Calculations on Au2AgIn2Sn in P-4m2 with HSE06 yield a formation energy of -0.1 eV atom⁻¹.
With PBEsol, we obtain for Pb3GeSe4 in #166 a formation energy of -0.4 eV atom⁻¹.
Calculations on PdNi2W3Ti6 in #71 with HSE06 yield a formation energy of -0.2 eV atom⁻¹.
Calculations on Ga6NP4As in #156 with HSE06 yield a formation energy of -0.4 eV atom⁻¹.
With vdW-DF-cx, we obtain for Ga2MgSe2Te2 in #5 (remark: doubtful: it includes the strain energy of another functional's geometry) a formation energy of -0.6 eV atom⁻¹.
With r²SCAN+D3(BJ), we obtain for calcium pyroantimonate (Ca2Sb2O7) in #12 a formation energy of -2.2 eV atom⁻¹.
Calculations on Cd7Se2Te5 in #12 with PBEsol yield a formation energy of -0.3 eV atom⁻¹.
With PBEsol, we obtain for AlZnRhIr in #216 a formation energy of -0.7 eV atom⁻¹.
With PBEsol+SOC, we obtain for ordered In0.75Al0.25P0.25As0.75 in #160 (remark: doubtful: it includes the strain energy of another functional's geometry) a formation energy of -0.2 eV atom⁻¹.
Calculations on AlCu2CaS4 in #121 with MS2 (remark: doubtful: it includes the strain energy of another functional's geometry) yield a formation energy of -1.0 eV atom⁻¹.
Calculations on ordered In0.8Ga0.2N in #44 with PBEsol yield a formation energy of -0.1 eV atom⁻¹.
Calculations on ordered Ba2Sn0.5Si0.5Te4 in #6 with r²SCAN+rVV10 yield a formation energy of -1.3 eV atom⁻¹.
With PBEsol, we obtain for Mn4Co3Fe in #229 a formation energy of 0.1 eV atom⁻¹.
With r²SCAN+rVV10, we obtain for In2Tl3Cl2Br3 in #8 a formation energy of -1.0 eV atom⁻¹.
With r²SCAN, we obtain for Pt2Ru in #164 a formation energy of 0.0 eV atom⁻¹.
Calculations on GaYSr in #129 with MACE-MPA-0 (machine-learned potential) yield a formation energy of -0.4 eV atom⁻¹.